Calculated properties

Formula	Space group	System	Theory	Enthalpy of formation [eV per atom]
BaSrAu4O8	I-4	-	PBE+D3	-1.16
Mo5Se7Te3	Cm	sheet, 1 layer	PET-OMAD-S+D3(BJ) (machine-learned potential)	-0.37